Simulation summary

compound & space group & system & theory & remark & result \\
\hline
bare ruthenium (0001) substrate & - & band of the symmetric N-C stretch of CH3 bonded to N (mixed with the rock of CH3 bonded to N; 4 modes per cell) at the reacting site after the step Hf(NMe2)4 → Hf(NMe2)3* + NMe2*, 1.0 nm² cell & PBEsol & the product may have lower forms & mean length of the stretching bonds 1.454 Å \\
a-InGaZnO (In:Ga:Zn = 1:1:2) & - & O atom (bonded to 1 In and 3 Zn; 2.65 Å from the defect) at interstitial H (charge -1; as a hydroxyl; nearest metals Zn at 2.3 Å, Zn at 2.4 Å, In at 2.5 Å, Zn at 2.8 Å and Zn at 3.1 Å) & r²SCAN & not checked against measurements; a learned potential made the glass; metals trap two of the electrons, and in HSE06 such forms are almost never as stable as charge +1; without the cell's charged background, about 0.2 eV higher per unit of positive charge; with the core hole its sign may differ & initial-state O 1s binding-energy shift (relative to its element's mean in the defect-free film) -0.21 eV; initial-state O 1s binding-energy shift (relative to the same atom without the defect) -0.23 eV \\
Ni_Si substitutional defect at the (011) twin boundary of MnP-type NiSi & - & 1.51 solute atoms per nm² & PBEsol & not checked against measurements; the solute's site lies off the boundary plane & segregation energy from the same sort of site in bulk NiSi (negative if bound) (most stable site) 0.09 eV \\
pristine m-WO3(001) & - & ordered monolayer of the carboxylic acid C12H24O3 (R-COOH → RCOO* + H*, R = 11-hydroxyundecyl, H* on a surface anion), 1.84 molecules per nm², 1 per cell & rev-vdW-DF2 & this kind of calculation missed its lab check; protons moved, so the layer isn't quite the equation's product & monolayer thickness (from the uncoated surface's top atom to the molecules', not counting H) 5.8 Å \\
a-SiO2 slab with 4.1 surface OH per nm² & - & reaction O-[C8H11O2Si]* + HfCl4 → O-HfCl3* + [C8H11O2Si]Cl at a full inhibitor layer of trimethoxy(phenyl)silane (bound by SiPh(OMe)3 + H* → SiC8H11O2* + CH4O; 2.1 per nm²), 1.45 nm² cell, gas at 10 Pa & transition-state theory on optB88-vdW//r²SCAN+rVV10 & not checked against measurements; one patch of a glass that a learned potential made; the slab has a lower form; with estimated vibrations & log10 of the net rate per site in s⁻¹, ignoring competing reactions (150 °C) -17.0; log10 of the net rate per site in s⁻¹, ignoring competing reactions (250 °C) -12.6; log10 of the net rate per site in s⁻¹, ignoring competing reactions (350 °C) -10.8 \\
amorphous Ta2O5 with OH (rearranged, 0.8 HF adsorbed per nm²) & - & removal of one surface atom as H2O(g), 1.27 nm² cell & rev-vdW-DF2//r²SCAN+rVV10 & not checked against measurements; an upper bound; one patch of a glass that a learned potential made & removal energy (at the easiest site found, with any ligands taken from the surface) 1.04 eV \\
180° domain wall on the (10-10) plane in wurtzite Al0.833Yb0.167N & - & the zigzag inversion boundary IDB*, one random arrangement of 216 sites & PBEsol on r²SCAN+rVV10 geometries & not checked against measurements & wall energy 192 mJ/m²; mean barrier for the wall to move one step, held flat 445 mJ/m² \\
Mg at the Σ5 (210)[001] symmetric tilt grain boundary of Ir (fcc) & - & substituting for Ir, 6.05 solute atoms per nm² & PBEsol + Landauer transport & the same calculation in r2SCAN missed its lab check on pure metals' clean boundaries; may not be converged & specific resistance added to the clean boundary's 0.474 fΩ m²; specific resistance 0.922 fΩ m²; mean electron reflection probability 65.6 %; Landauer conductance per area 0.7111 ×10¹⁵ S/m² \\
O-vacancy defect in an electrode/orthorhombic Hf0.5Zr0.5O2/electrode sandwich (both electrodes TiN(111), extra O: 5.6 atoms nm⁻²) & - & 7.1 Å from the electrode's outer plane at interface 1, in the orthorhombic Hf0.5Zr0.5O2, at a site bonded to 2 Hf + 1 Zr, 6.3×10¹³ per cm² & r²SCAN & one site in one model; the oxide holds a little charge at the Fermi level; another charge is nearly as low & charge state at the electrode's Fermi level 0.00 e \\
rutile-phase TiO2 & - & (110) film strained 25% of the way to the lattice of IrO2, space group P42/mnm, the ideal rutile cell's axes a ≤ b & r²SCAN+rVV10 & this method missed its lab check; functionals disagree on whether it's polar; its symmetry isn't settled; one mode may be slightly unstable; r2SCAN+rVV10 missed a lab check of how strain shifts anatase's soft mode; undoped rutile TiO2 comes out much too soft & soft-mode frequency along a 86 cm-1; soft-mode frequency along b 86 cm-1; soft-mode frequency along c 20 cm-1; soft-mode share of the ionic permittivity along a 0.50; soft-mode share of the ionic permittivity along b 0.50; soft-mode share of the ionic permittivity along c 1 \\
gaseous SnMe2(SiH3) & - & name: dimethyl(silyl)tin & ωB97M-V//ωB97X-D3(BJ) & not checked against measurements & vertical ionization energy 7.22 eV; adiabatic ionization energy 6.40 eV; vertical electron affinity 1.17 eV; adiabatic electron affinity 1.91 eV; anion vertical detachment energy 2.39 eV \\
AlHf & #63 & Hf-on-Al antisite (Hf_Al) & PBEsol + defect scattering theory & not checked against measurements & residual resistivity in the dilute limit (averaged over directions) 34.5 μΩ cm per at.% \\